| Crystal | Functional | Lattice constant a [Å] | Lattice constant b [Å] | Lattice constant c [Å] |
|---|---|---|---|---|
| orthorhombic LiBH4 | optB86b-vdW | 7.066 | 4.362 | 6.574 |